Bi6TeO12 (R-3), Ge substituting for Bi, 16.7% Ge | r²SCAN | total spin magnetic moment of the cell: 1 Bohr magnetons | maximum site-projected spin moment: 0.159 Bohr magnetons
La2Sn2O7 (Fd-3m), Fe substituting for Sn, 1 in 8 | vdW-DF2 | total spin magnetic moment of the cell: 1.999 Bohr magnetons | maximum site-projected spin moment: 1.755 Bohr magnetons
YBiO2I2 (P4mm, No. 99), neutral I monovacancy (V_I) (next to 1 Bi, 8 I, 4 O and 4 Y), supercell size: 24 atoms | optB86b-vdW (remark: doubtful: the moment doesn't fit the electron count, so bands are partly filled on this k-mesh) | total spin magnetic moment of the cell: 0.777 Bohr magnetons | maximum site-projected spin moment: 0.053 Bohr magnetons
Na2WO4 (I41/amd), Ta substituting for W, 1 in 4 | PBEsol | total spin magnetic moment of the cell: 0.999 Bohr magnetons | maximum site-projected spin moment: 0.184 Bohr magnetons